DFT results

We ran PBEsol ΔSCF on r2SCAN+rVV10 geometries on a C atom (bonded to 2 H, N and C; C-N 1.47 Å, C-C 1.52 Å) of intact adsorbed SiH3(NEt2) on Ir(111)-(2×2) with 0.25 ML of O in fcc sites (coverage 0.98 per nm²) (remark: its lab check passed, but had no case like this; at best metastable, as a reacted form is lower) and found that its core-level C 1s binding energy (from the Fermi level, calibrated to one measured line) is 285.64 eV.

When a C atom (bonded to 2 H, N and C; C-N 1.46 Å, C-C 1.53 Å; one of 3 alike) of intact adsorbed Hf(NEtMe)4 on fluorinated monoclinic HfO2(-111), with 18.3 F per nm² (coverage 0.76 per nm²) is calculated with PBEsol ΔSCF on r2SCAN+rVV10 geometries (remark: its lab check passed, but had no case like this; the surface is metastable, as it has a lower form; a bond of the surface opens), the core-level C 1s binding energy (from the vacuum level of the adsorbate-free surface, calibrated to one measured line) is 291.63 eV.